Ga at the Σ7 (21-30)[0001] symmetric tilt grain boundary in hcp Ru, one solute atom per 0.61 nm² by DFT (r2SCAN) (remark: this method missed its lab check) -> minimum segregation energy over all sites, relative to a substitutional site in bulk Ru (negative if bound) -0.88 eV